First-principles data

[ωB97M-V/SMD//B3LYP-D4] HCl-mediated Si–N bond cleavage in the Si(NH2)2(OH)-NHSiH3 cluster model of SiN_x in water, 1 M pre-complexed etchant, +3 explicit H2O, associative route, alternative to the lowest route found (remark: this method missed its lab check; ωB97M-V's Si-N barriers are far below those from measured etch rates): Gibbs energy of activation at 25 °C taken as the largest increase from the reactants or any preceding minimum = 105.4 kJ/mol
[ωB97M-V/SMD//B3LYP-D4] aqueous cleavage of the Si-O bond of Si(CH(CH3)2)(OH)2-OSiH3 (a cluster model of a low-k film or a silane's monolayer) by HF with H3O⁺, explicit solvation by 3 extra waters, 1 molar etchant in preassociated form, associative channel (remark: this method missed its lab check): Gibbs energy of activation at 25 °C taken as the largest increase from the reactants or any preceding minimum = 67.1 kJ/mol, log10 of the per-bond transition state theory rate in s⁻¹ at 25 °C with 1 M preformed etchant complex = 1.0
[PBE0-D3(BJ)/SMD//B3LYP-D4] Si-Si bond cleavage in Si(SiH3)F2-SiH3 (a cluster model of silicon) by HF in aqueous solution, associative attack at 1 molar etchant, with 6 more water molecules included explicitly (remark: this method missed its lab check; B3LYP-D4 and ωB97M-V disagree, so the saddle may be misplaced): Gibbs energy of activation at 25 °C taken as the largest increase from the reactants or any preceding minimum = 86.2 kJ/mol, log₁₀(k_TST/s⁻¹) per bond (25 °C, [etchant] = 1 M) = -2.3
[LC-ωPBE-D3(BJ)/SMD//B3LYP-D4] aqueous cleavage of the Si-O bond of Si(OH)2F-OSiH3 (a cluster model of SiO2) by water (helped by NH4⁺), associative attack at 1 molar etchant, with 3 more water molecules included explicitly (remark: this method missed its lab check): Gibbs energy of activation at 25 °C taken as the largest increase from the reactants or any preceding minimum = 59.8 kJ/mol, log₁₀(k_TST/s⁻¹) per bond (25 °C, [etchant] = 1 M) = 2.3
[ωB97M-V/SMD//B3LYP-D4] the aqueous cleavage of the Si-O bond of Si(OH)3-OSi(OH)3 (a cluster model of SiO2) by water (helped by NH4⁺), 3 further explicit waters, etchant at 1 mol/L, associative path (remark: this method missed its lab check): Gibbs energy of activation at 25 °C taken as the largest increase from the reactants or any preceding minimum = 83.7 kJ/mol, log₁₀(k_TST/s⁻¹) per bond (25 °C, [etchant] = 1 M) = -1.9, Eyring log(k_2/M⁻¹ s⁻¹) per bond at 25 °C and infinite dilution = -1.9
[ωB97M-V/C-PCM//B3LYP-D4] aqueous cleavage of the Si-Si bond of SiH2-SiH2 in the ring SiH2(SiH2)4 (a cluster model of amorphous silicon) by F⁻, associative attack at 1 molar etchant, with 3 more water molecules included explicitly (remark: this method missed its lab check): Gibbs energy of activation at 25 °C taken as the largest increase from the reactants or any preceding minimum = 76.7 kJ/mol, log₁₀(k_TST/s⁻¹) per bond (25 °C, [etchant] = 1 M) = -0.6
[PBE0-D3(BJ)/SMD//B3LYP-D4] the aqueous cleavage of the Si-Si bond of Si(BH3⁻)(SiH3)(OH)-SiH3 (a cluster model of silicon with boron) by OH⁻, 3 further explicit waters, etchant at 1 mol/L, an alternative to the lowest path found, direct path with no adduct (remark: this method missed its lab check; continuum solvation is poor at so high a charge): Gibbs energy of activation at 25 °C taken as the largest increase from the reactants or any preceding minimum = 83.0 kJ/mol
[PBE0-D3(BJ)/SMD//B3LYP-D4] Si-O bond-breaking step in the wet etch of Si(OH)3-OAl(OH)2(H2O) (cluster model of Al silicate) by aqueous F⁻, 3 additional explicit water molecules, 1 M etchant, associative pathway, not the lowest path found (remark: this method missed its lab check; the metal has fewer neighbors than in many solids, so may react far more easily than its film; the metal may hold too few waters; forms with a further bridge, which can be much lower, were left out): Gibbs energy of activation at 25 °C taken as the largest increase from the reactants or any preceding minimum = 70.9 kJ/mol
[PBE0-D3(BJ)/SMD//B3LYP-D4] the aqueous cleavage of the Si-Si bond of Si(SiH3)2(OH)-SiH3 (a cluster model of silicon) by water, 4 further explicit waters, in pure water, associative path (remark: this method missed its lab check): Gibbs energy of activation at 25 °C taken as the largest increase from the reactants or any preceding minimum = 101.7 kJ/mol, log10 k (Eyring, per bond, k in s⁻¹, 25 °C, pure water) = -5.0
[ωB97M-V/C-PCM//B3LYP-D4] Si–O bond cleavage in SiH3-OH by F⁻ in aqueous solution, associative attack at 1 molar etchant, with 3 more water molecules included explicitly (remark: this method missed its lab check; rough, as its top isn't a saddle): Gibbs energy of activation at 25 °C taken as the largest increase from the reactants or any preceding minimum = 84.5 kJ/mol, log₁₀(k_TST/s⁻¹) per bond (25 °C, [etchant] = 1 M) = -2.0
[DLPNO-CCSD(T)/CBS//B3LYP-D4 plus ωB97M-V/SMD solvation] the aqueous cleavage of the Si-N bond of Si(OH)2-NH in the ring Si(OH)2NH(SiH2NH) (a cluster model of silicon nitride) by acid hydrolysis with H3O⁺, 3 further explicit waters, etchant at 1 mol/L, associative path (remark: this method missed its lab check; ωB97M-V's Si-N barriers are far below those from measured etch rates): Gibbs energy of activation at 25 °C taken as the largest increase from the reactants or any preceding minimum = 6.2 kJ/mol, log₁₀(k_TST/s⁻¹) per bond (25 °C, [etchant] = 1 M) = 11.7
[PBE0-D3(BJ)/SMD//B3LYP-D4] the aqueous cleavage of the Si-N bond of Si(NHSiH3)2(OH)-NHSiH3 (a cluster model of silicon nitride) by HCl, 3 further explicit waters, etchant at 1 mol/L, its parts already together, associative path (remark: this method missed its lab check; ωB97M-V's Si-N barriers are far below those from measured etch rates): Gibbs energy of activation at 25 °C taken as the largest increase from the reactants or any preceding minimum = 52.7 kJ/mol, log10 of the per-bond transition state theory rate in s⁻¹ at 25 °C with 1 M preformed etchant complex = 3.6
[LC-ωPBE-D3(BJ)/SMD//B3LYP-D4] the aqueous cleavage of the Si-O bond of Si(OH)F2-OSi(OH)3 (a cluster model of SiO2) by HF2⁻ with NH4⁺, 3 further explicit waters, etchant at 1 mol/L, its parts already together, associative path (remark: this method missed its lab check): Gibbs energy of activation at 25 °C taken as the largest increase from the reactants or any preceding minimum = 39.4 kJ/mol, log10 of the per-bond transition state theory rate in s⁻¹ at 25 °C with 1 M preformed etchant complex = 5.9
[ωB97M-V/C-PCM//B3LYP-D4] the aqueous cleavage of the Si-C bond of Si(OH)3-C≡CH (a cluster model of a low-k film, as made or after a plasma) by HF, 3 further explicit waters, etchant at 1 mol/L, associative path (remark: this method missed its lab check): Gibbs energy of activation at 25 °C taken as the largest increase from the reactants or any preceding minimum = 94.6 kJ/mol, log₁₀(k_TST/s⁻¹) per bond (25 °C, [etchant] = 1 M) = -3.8
[ωB97M-V/C-PCM//B3LYP-D4] aqueous cleavage of the Si-O bond of SiH-O at a corner of the cage Si4O6, whose other corners bear H (a cluster model of hydrogen silsesquioxane) by H3PO4, associative attack at 1 molar etchant, with 3 more water molecules included explicitly (remark: this method missed its lab check): Gibbs energy of activation at 25 °C taken as the largest increase from the reactants or any preceding minimum = 49.3 kJ/mol, log₁₀(k_TST/s⁻¹) per bond (25 °C, [etchant] = 1 M) = 4.2
[LC-ωPBE-D3(BJ)/SMD//B3LYP-D4] Si-O hydrolysis aided by F⁻ (aqueous, SiO2 modeled as the cluster Si(OH)2F-OSi(OH)3), associative attack at 1 molar etchant, with 3 more water molecules included explicitly (remark: this method missed its lab check): Gibbs energy of activation at 25 °C taken as the largest increase from the reactants or any preceding minimum = 59.5 kJ/mol, log₁₀(k_TST/s⁻¹) per bond (25 °C, [etchant] = 1 M) = 2.4
[LC-ωPBE-D3(BJ)/SMD//B3LYP-D4] aqueous cleavage of the Si-O bond of Si(CH2CH2CF3)(OH)2-OSiH3 (a cluster model of a low-k film or a silane's monolayer) by F⁻, associative attack at 1 molar etchant, with 3 more water molecules included explicitly (remark: this method missed its lab check): Gibbs energy of activation at 25 °C taken as the largest increase from the reactants or any preceding minimum = 76.2 kJ/mol, log₁₀(k_TST/s⁻¹) per bond (25 °C, [etchant] = 1 M) = -0.6
[LC-ωPBE-D3(BJ)/SMD//B3LYP-D4] aqueous cleavage of the Si-O bond of SiF3-OSO2OH (a cluster model of SiO2 in sulfuric acid) by HF2⁻, associative attack at 1 molar etchant, with 3 more water molecules included explicitly (remark: this method missed its lab check): Gibbs energy of activation at 25 °C taken as the largest increase from the reactants or any preceding minimum = 21.2 kJ/mol, log₁₀(k_TST/s⁻¹) per bond (25 °C, [etchant] = 1 M) = 9.1
[ωB97M-V/C-PCM//B3LYP-D4] HF2⁻-induced splitting of the Sn–O bond in a water-solvated tin silicate cluster (Sn(OH)3-OSi(OH)3), explicit solvation by 3 further H2O, 1 mol dm⁻³ etchant, mechanism in which the metal first coordinates the new ligand (remark: this method missed its lab check; the metal has fewer neighbors than in many solids, so may react far more easily than its film; the metal may hold too few waters; ωB97M-V's barriers on metals are below measured ones; forms with a further bridge, which can be much lower, were left out): Gibbs energy of activation at 25 °C taken as the largest increase from the reactants or any preceding minimum = 54.1 kJ/mol, log₁₀(k_TST/s⁻¹) per bond (25 °C, [etchant] = 1 M) = 3.3
[r2SCAN-D4/SMD//B3LYP-D4] reaction of the H2F3⁻ anion with Si(OH)F2–OSiH3 (model compound for SiO2) that cleaves the Si–O linkage in water, associative attack at 1 molar etchant, with 3 more water molecules included explicitly (remark: this method missed its lab check): Gibbs energy of activation at 25 °C taken as the largest increase from the reactants or any preceding minimum = 27.7 kJ/mol, log₁₀(k_TST/s⁻¹) per bond (25 °C, [etchant] = 1 M) = 7.9
[DLPNO-CCSD(T)/CBS//B3LYP-D4 plus ωB97M-V/SMD solvation] Si–Si bond scission by HF2⁻ in water for the silicon model cluster SiH2(SiH3)–SiH3, 3 additional explicit water molecules, 1 M etchant, associative pathway, not the lowest path found (remark: this method missed its lab check): Gibbs energy of activation at 25 °C taken as the largest increase from the reactants or any preceding minimum = 126.8 kJ/mol
[ωB97M-V/SMD//B3LYP-D4] the aqueous cleavage of the Si-H bond of SiH2F-H by water, 3 further explicit waters, in pure water, associative path (remark: this method missed its lab check): Gibbs energy of activation at 25 °C taken as the largest increase from the reactants or any preceding minimum = 73.7 kJ/mol, log10 k (Eyring, per bond, k in s⁻¹, 25 °C, pure water) = -0.1
[ωB97M-V/C-PCM//B3LYP-D4] wet-etch step in which aqueous H3O⁺ cleaves the Si-Si bond of the Si cluster model Si(OH)3-SiH3 by acid hydrolysis, associative attack at 1 molar etchant, with 3 more water molecules included explicitly (remark: this method missed its lab check; probably too high, as the hydronium must stay beside the bond): Gibbs energy of activation at 25 °C taken as the largest increase from the reactants or any preceding minimum = 158.2 kJ/mol, log₁₀(k_TST/s⁻¹) per bond (25 °C, [etchant] = 1 M) = -14.9
[PBE0-D3(BJ)/SMD//B3LYP-D4] In–O bond-breaking reaction in the etching of In2O3 by aqueous HF2⁻ with NH4⁺, modeled by the In(OH)2(H2O)-OIn(OH)2(H2O) cluster, etchant conc. 1 M, its parts pre-associated, 3 added explicit waters, alternate to the lowest path located, metal takes up the entering group first (remark: this method missed its lab check; the metal has fewer neighbors than in many solids, so may react far more easily than its film; the metal may hold too few waters; ωB97M-V's barriers on metals are below measured ones; forms with a further bridge, which can be much lower, were left out): Gibbs energy of activation at 25 °C taken as the largest increase from the reactants or any preceding minimum = 40.4 kJ/mol